Simulation summary

| Compound | Symmetry | System | Method | Remark | Result |
|---|---|---|---|---|---|
| zinc-blende ZnSe | - | P-on-Zn substitution, q = +1, defect density 1×10²⁰ cm⁻³, without phonon-carrier scattering | r2SCAN + T-matrix and Boltzmann transport | this method missed its lab check on dopants that give free carriers | average phonon-defect relaxation rate 1/τ at 0.5 THz, mass mismatch only 0.0049 ns⁻¹; average phonon-defect relaxation rate 1/τ at 1 THz, mass mismatch only 0.10 ns⁻¹; average phonon-defect relaxation rate 1/τ at 1.5 THz, mass mismatch only 0.79 ns⁻¹; average phonon-defect relaxation rate 1/τ at 2 THz, mass mismatch only 5.4 ns⁻¹; average phonon-defect relaxation rate 1/τ at 3 THz, mass mismatch only 34 ns⁻¹ |
| perovskite BaTiO3 with 1 Y for Ba and 1 Al for Ti in 8 formula units | - | one quasi-random cell, stress-free, space group Cm | HSE06 on r2SCAN+rVV10 geometries | not checked against measurements | calculated band gap 3.63 eV |
| HfO2 | Pca21 | Ti on Hf's site next to interstitial H, charge +2, spin 1/2, about C1 symmetry, nucleus: H with 1 O at 0.97 Å, 1 Ti at 2.33 Å and 1 Hf at 2.48 Å, part of the defect, 3.38 Å from the atom with the most spin | r2SCAN on HSE06 geometries | the electron may be partly the host's own | A$_{iso}$(¹H) -0.18 MHz; T(¹H) (A∥ = A$_{iso}$ + 2T) 1.63 MHz; ∫(ρ↑ − ρ↓) dV over the atom's Voronoi cell 0.000 electrons |
| reaction Ni(CH2CHCH2)(Cp)* → Ni(cyclo[CCHCHCHCH])(CH2CHCH2)* + H* on Ni/Si-terminated NiSi(111) precovered with 3.5 CH3 per nm² | - | 1.16 nm² surface supercell | rev-vdW-DF2 | the barrier may be far too high, as the path may not begin at the reactant's lowest pose; the layer rearranges into a higher form than its reference, and a lower one may exist | d$_{TS}$(C-H), breaking bond 1.58 Å; imaginary frequency of the transition state (magnitude, rigid slab) 773 cm⁻¹; Q$_{ads}$^TS (Bader, net) -1.39 e; zero-point vibrational energy correction to the forward reaction barrier -0.20 eV |